Computed values

| Formula | System | Theory | Remark | Result |
|---|---|---|---|---|
| Si–Si bond cleavage by water in the Si cluster model SiF<sub>3</sub>-SiH(SiH<sub>3</sub>)<sub>2</sub> in the aqueous phase | extra explicit H2O: 3, medium: pure water, mechanism: associative | ωB97M-V/C-PCM//B3LYP-D4 | this method missed its lab check | relative Gibbs energy of intermediate 3 (adduct, 25 °C, separated reactants = 0) 21.6 kJ/mol; Gibbs energy of the fourth transition state relative to the separated reactants (Si-Si breaks and 2 H transfers, 25 °C) 94.6 kJ/mol; G<sub>rel</sub> of the product complex (25 °C, reference: infinitely separated reactants) -73.1 kJ/mol |
| Si–N bond cleavage in the silicon nitride cluster model Si(NHSiH<sub>3</sub>)(NH<sub>2</sub>)<sub>2</sub>-NHSiH<sub>3</sub> by HF with HCl in aqueous solution | 3 extra explicit H2O, [preassociated etchant] = 1 M, associative mechanism | ωB97M-V/C-PCM//B3LYP-D4 | this method missed its lab check | relative Gibbs energy of intermediate 3 (adduct, 25 °C, separated reactants = 0) -129.6 kJ/mol; fourth transition-state free energy with respect to infinitely separated reactants (silicon–nitrogen bond cleavage, 25 °C) -123.4 kJ/mol; G<sub>rel</sub> of the product complex (25 °C, reference: infinitely separated reactants) -136.5 kJ/mol |
| aqueous cleavage of the Si-O bond of Si-OH at a corner of the cage Si4O6, whose other corners bear H (a cluster model of SiO2) by acid hydrolysis with H3O⁺ | associative attack at 1 molar etchant, with 3 more water molecules included explicitly | r²SCAN-D4/SMD//B3LYP-D4 | this method missed its lab check; probably too high, as the hydronium must stay beside the bond | relative Gibbs energy of intermediate 3 (adduct, 25 °C, separated reactants = 0) 57.3 kJ/mol; fourth transition-state free energy with respect to infinitely separated reactants (silicon–oxygen bond cleavage, 25 °C) 66.5 kJ/mol; G<sub>rel</sub> of the product complex (25 °C, reference: infinitely separated reactants) 29.7 kJ/mol |
| rupture of the Si-N bond of SiF<sub>3</sub>-N(SiH<sub>3</sub>)<sub>2</sub> (cluster model of silicon nitride) in aqueous solution by H<sub>2</sub>O<sub>2</sub> with its O-O bond kept | associative attack at 1 molar etchant, with 3 more water molecules included explicitly | PBE0-D3(BJ)/SMD//B3LYP-D4 | this method missed its lab check | relative Gibbs energy of intermediate 3 (adduct, 25 °C, separated reactants = 0) 13.4 kJ/mol; ΔG (separated reactants → TS4, Si–O bond forms, T = 25 °C) 42.7 kJ/mol; ΔG(INT4) vs. separated reactants (adduct, 25 °C) 32.8 kJ/mol; relative Gibbs free energy of TS5 (3 H transfers, 25 °C, separated reactants = 0) 36.5 kJ/mol; relative Gibbs energy of intermediate 5 (adduct, 25 °C, separated reactants = 0) 21.5 kJ/mol; Gibbs energy of the sixth transition state relative to the separated reactants (Si-N breaks and H transfer, 25 °C) 42.6 kJ/mol |
| cleavage of the Si–O bond in the cluster model Si(NH<sub>2</sub>)(OH)<sub>2</sub>–OSiH<sub>3</sub> of silicon oxynitride by two HF in water | 3 extra explicit H2O, [preassociated etchant] = 1 M, associative mechanism | r²SCAN-D4/SMD//B3LYP-D4 | this method missed its lab check | relative Gibbs energy of intermediate 3 (adduct, 25 °C, separated reactants = 0) -30.7 kJ/mol; fourth transition-state free energy with respect to infinitely separated reactants (silicon–oxygen bond cleavage, 25 °C) -16.8 kJ/mol; G<sub>rel</sub> of the product complex (25 °C, reference: infinitely separated reactants) -60.4 kJ/mol |
| aqueous reaction of H<sub>3</sub>PO<sub>4</sub> with SiF<sub>3</sub>–NHSiF<sub>3</sub> (a molecular model of silicon nitride) to cleave the Si–N linkage | associative attack at 1 molar etchant, with 3 more water molecules included explicitly | LC-ωPBE-D3(BJ)/SMD//B3LYP-D4 | this method missed its lab check | relative Gibbs energy of intermediate 3 (adduct, 25 °C, separated reactants = 0) -18.5 kJ/mol; G<sub>TS4</sub> − ΣG(isolated reactants) at 25 °C (cleavage of the Si–N bond and transfer of H) -1.5 kJ/mol; G<sub>rel</sub> of the product complex (25 °C, reference: infinitely separated reactants) -15.8 kJ/mol |
| the aqueous cleavage of the Si-N bond of Si(NH2)3-NH2 (a cluster model of silicon nitride) by F⁻ | 3 further explicit waters, etchant at 1 mol/L, associative path | DLPNO-CCSD(T)/CBS//B3LYP-D4 plus ωB97M-V/SMD solvation | this method missed its lab check | relative Gibbs energy of intermediate 3 (adduct, 25 °C, separated reactants = 0) 40.2 kJ/mol |
| aqueous Hf–N bond cleavage by H<sub>2</sub>O<sub>2</sub> (O–O bond intact) in the Hf(OH)<sub>3</sub>-NH<sub>2</sub> cluster model of an oxidized hafnium nitride surface | 3 additional explicit water molecules, 1 M etchant, pathway in which the metal first binds the incoming group | PBE0-D3(BJ)/SMD//B3LYP-D4 | this method missed its lab check; includes the metal's uptake of water; the metal may hold too few waters | Gibbs free energy of the third intermediate (bond intact, new non-water ligand on the metal) relative to the separated reactants at 25 °C -118.8 kJ/mol; fourth transition-state free energy with respect to infinitely separated reactants (hafnium–nitrogen bond cleavage, 25 °C) -71.2 kJ/mol; G<sub>rel</sub> of the product complex (25 °C, reference: infinitely separated reactants) -99.9 kJ/mol |